phonons alone in PBEsol, at 300 K gives Ni3ZnGaGe (P-6m2, No. 187) an electron λ_mfp(300 K) of 15.1 nm.